Computed values

formula  method  work of interfacial separation [J m-2]  shortest nearest-neighbour distance across the interface [Å]  potential step due to the interface dipole [eV]
Pnma YAlO3(110) on P21/c La2Si2O7(001)  r2SCAN+rVV10  2.02  1.94  0.446